Task: estimate the DFT (r2SCAN) result for a neutral Si<sub>P</sub> center (site 3 of 3) in a sheet of silicon monophosphide (supercell size: 36 atoms).
Answer: calculated largest energy gap near the Fermi level 0.880 eV and calculated occupied-unoccupied gap 0.788 eV

Task: estimate the HSE03 result for InGaAlP3 (P3m1).
Answer: calculated largest energy gap near the Fermi level 1.674 eV and calculated occupied-unoccupied gap 1.674 eV

Q: What does r²SCAN+rVV10 give for a two-dimensional (2D) nanosheet of ordered Al<sub>0.5</sub>Ga<sub>0.5</sub>Te?
A: The calculated largest energy gap near the Fermi level is 1.623 eV and the calculated occupied-unoccupied gap is 1.623 eV.

Q: What does HSE06@PBE give for ordered Sn<sub>0.5</sub>Ge<sub>0.25</sub>Si<sub>0.25</sub>O<sub>2</sub> (P2/m, no. 10)?
A: The calculated largest energy gap near the Fermi level is 3.315 eV and the calculated occupied-unoccupied gap is 3.315 eV.

Task: estimate the DFT (r2SCAN) result for ordered Hf<sub>0.5</sub>Zr<sub>0.25</sub>Ti<sub>0.25</sub>O<sub>2</sub> (I-42m, no. 121).
Answer: calculated largest energy gap near the Fermi level 3.733 eV and calculated occupied-unoccupied gap 3.733 eV

Q: What does DFT (r2SCAN) give for Mn substituting for Ga (site 3 of 5) in In3Ga5N8 (P3m1) (1 in 15) (remark: doubtful: the moment doesn't fit the electron count, so bands are partly filled on this k-mesh)?
A: The calculated largest energy gap near the Fermi level is 0.260 eV and the calculated occupied-unoccupied gap is 0.000 eV.

Task: estimate the DFT-PBEsol result for a neutral P<sub>Br</sub> center in Zn<sub>2</sub>PBr (R3m, no. 160) (supercell size: 28 atoms).
Answer: calculated largest energy gap near the Fermi level 0.636 eV and calculated occupied-unoccupied gap 0.000 eV

Task: estimate the vdW-DF-C09 result for ordered Mg<sub>0.2</sub>Cd<sub>0.4</sub>Zn<sub>0.4</sub>Te<sub>0.1</sub>S<sub>0.9</sub> (Cm, no. 8) (pair in the close arrangement) (remark: doubtful: the cells may differ in a second way, such as a distortion that only some of them made, so their differences needn't come from the stated change).
Answer: calculated largest energy gap near the Fermi level 1.369 eV and calculated occupied-unoccupied gap 1.369 eV